First-principles data

According to B2GP-PLYP-D3(BJ)//ωB97X-D3(BJ), the gas-phase dissociative electron attachment e⁻ + GeMe3Et → GeMe2Et⁻ + CH3 (remark: not checked against measurements) has a thermochemical threshold energy at 0 K of 2.20 eV.
At the r2SCAN+rVV10 level, 2-atom Ru nucleus on an Ag(111) substrate (most stable configuration found, no reaction with the surface) (remark: this method missed its lab check) shows a binding energy per atom against isolated adatoms (positive if bound) of 0.86 eV, an energy to detach one atom as an isolated adatom of 1.73 eV, an energy per atom relative to the bulk metal of 3.13 eV and a binding energy per atom against free atoms (positive if bound) of 3.54 eV.
At the r2SCAN+rVV10 level, Hf0.5Zr0.5O2 with the monoclinic P21/c structure and 6.25% cationic substitution by Si (εxx = εyy = 0% referred to the polar phase's (001) plane, this phase's own lowest-energy orientation, one SQS realization, Hf15Zr15Si2O64) (remark: the monoclinic phase is strongly distorted) shows a mean Bader charge of Si of 3.30 e, a mean Bader charge of Hf of 2.72 e, a mean Bader charge of Zr of 2.69 e and a mean Bader charge of O of -1.37 e.
According to one-shot HSE06 on r2SCAN+rVV10 orbitals and geometries, a polar o-phase (Pca21) ZrO2 (101) film with 12 layers of metal ions and vacuum on both sides (P along c, adsorption of 1 OH⁻ on the P+ surface and 1 H⁺ on the P− surface per 37 Å²) (remark: not checked against measurements; sensitive to the arrangement of H; the k-mesh can miss a band edge) has an electron affinity (from the bulk band edge, polarization's positive face) of 1.37 eV and an electron affinity (from the bulk band edge, polarization's negative face) of 1.16 eV.
According to PBE0-D3(BJ), gaseous RhF5 has an energy of the broken-symmetry singlet relative to the triplet of 24.1 kJ/mol and an energy of the quintet relative to the triplet of 34.0 kJ/mol.
According to transition-state theory on rev-vdW-DF2//r2SCAN+rVV10, the reaction [CH3S]* + MoCl5 → Cl* + [CH3S]MoCl4* at a full inhibitor layer of methanethiol (bound by MeSH → CH3S* + ½ H2; 8.1 per nm²) on bare tungsten(110) (supercell area 1.48 nm², p_gas = 10 Pa) (remark: not checked against measurements; a lower path may exist; a product has no bond to the surface, and might desorb; each molecule is taken to wait as the bound ion; from a constrained structure, not a true saddle; with estimated vibrations) has a log10 of the reverse rate constant in s⁻¹ (400 °C) of -5.9.
At the rev-vdW-DF2 level, solid Zr(C6H10NO2)2(OtBu)2 (C6H10NO2 has SMILES CC([O-])=CC(=O)N(C)C) (hypothetical molecular crystal, C2/c, primitive cell containing 2 f.u., structure prototype: the Ti analog) (remark: this method missed its lab check on differences between like compounds; melting and decomposition are ignored; this method overstates metal-organics' vapor pressures, on average over tenfold; this functional's sublimation energies depend on the pseudopotentials) shows a log10 of the vapor pressure in Pa (25 °C) of -4.6, a log10 of the vapor pressure in Pa (75 °C) of -0.8, a log10 of the vapor pressure in Pa (125 °C) of 2.0, a log10 of the vapor pressure in Pa (175 °C) of 4.2 and a sublimation temperature at a vapor pressure of 1 Torr of 401 K.
At the DFT-PBEsol level, Ni (Fm-3m, no. 225) (under (111)[11-2] shear, all other stress components relaxed) shows a magnetic moment (per 1-atom cell, at 14% shear strain) of 0.61 μB, a magnetic moment (per 1-atom cell, at 15.8% shear strain) of 0.61 μB and a magnetic moment (per 1-atom cell, at 17.5% shear strain) of 0.60 μB.
According to HSE06 ΔSCF on r2SCAN geometries, a Ga atom (neighbours O at 1.87, 1.91, 1.95, 1.95 and 2.04 Å; nearest metal In at 2.99 Å; 2.52 Å from the defect) at interstitial H (charge +1; as a hydroxyl; nearest metals Ga at 2.4 Å, In at 2.5 Å, Ga at 2.5 Å, In at 2.6 Å and In at 3.3 Å) in amorphous oxide of In and Ga in the atomic ratio 3:1 (remark: not checked against measurements; a learned potential made the glass; without the cell's charged background, about 0.2 eV higher per unit of positive charge) has a core-level Ga 2p binding-energy shift (relative to its element's mean in the defect-free film) of 0.01 eV.
At the ωB97X-D3(BJ) level, the saddle point for the gas-phase RhCl(CO)2 + SiH(CH3)3 → RhH(CO)2 + SiCl(CH3)3 ligand-exchange reaction (step 2 of 2 along the singlet reaction coordinate) shows a Si-Cl distance (bond that the reaction forms) of 2.28 Å and a Si-Cl Mayer bond order (bond that the reaction forms) of 0.66.
According to r2SCAN molecular dynamics, one impact of a neutral 5 eV Ar atom on (0001) plane of graphite (approach at 45° from perpendicular, extrapolated incoming path passing two first-layer C atoms at 1.47 and 0.92 Å, target temperature 0 K) (remark: not checked against measurements; one trajectory, not a mean) has an exit angle of the reflected Ar (from the normal) of 59 degrees and a scattering angle of the reflected Ar (from its incident direction) of 76 degrees.
According to LAK with a full core hole on r2SCAN geometries, an O atom (neighbours Ga at 1.84 Å (which has 5 O), Ga at 1.86 Å (4 O), Ga at 1.97 Å (6 O)) in amorphous-phase Ga2O3 (defect-free, melt-quenched sample 3, broadened by 1 eV, energy scale aligned to the experimental peak of ZnO) (remark: such values missed their lab check; a learned potential made the glass) has an onset of the O K-edge absorption (where the cross-section reaches 0.25 Mb) of 532.59 eV, a centroid of the O K-edge absorption (over 528 to 548 eV) of 539.05 eV, a peak energy of the O K-edge absorption (1st of 2 peaks) of 534.8 eV and a peak energy of the O K-edge absorption (2nd of 2 peaks) of 540.0 eV.
At the r2SCAN on r2SCAN+rVV10 geometries level, the adsorbed product of the step O-Hf(NEt2)3* + H → O-Hf(NEt2)2(NEtCHMe)* + H2 (earlier: Hf(NEt2)4 binds at O-H and loses NEt2 as HNEt2) on (101) surface of α-cristobalite SiO2 with a single-silanol density of 4.9 nm⁻² (coverage 0.61 × 10¹⁴ cm⁻²) (remark: the product may have lower forms) shows a shift of the vacuum level by the adsorbate (relative to the adsorbate-free surface) of -0.50 eV.
At the rev-vdW-DF2 level, an ordered monolayer of the carboxylic acid C7H6O2 (R-COOH → RCOO* + H*, R = phenyl, H* on a surface anion) on bare (0001)-oriented α-Al2O3 substrate (Γ = 5.11 molecules nm⁻², 2/cell) (remark: this kind of calculation missed its lab check) shows a monolayer thickness (from the uncoated surface's top atom to the molecules', not counting H) of 7.1 Å.
According to PBE0-D3(BJ)//ωB97X-D3(BJ), the gas-phase EI fragmentation GaCl2Br + e⁻ → [GaClBr]⁺ + Cl + 2e⁻ (remark: not checked against measurements) has a thermochemical threshold energy at 0 K of 12.02 eV.
According to r2SCAN+rVV10 with HSE06 band edges + a hydrogenic model with r2SCAN's band mass, a Si interstitial defect (Si_i) in zinc-blende InSb (remark: an unsure finite-size correction; a lower state may be missing; spin-orbit coupling matters here, and is left out; this method missed its lab check) has a transition level above valence band (+2/+1) of 0.35 eV, a transition level below conduction band (+2/+1) of 0.01 eV, a transition level above valence band (+1/0) of 0.36 eV and a transition level below conduction band (+1/0) of 0.00 eV.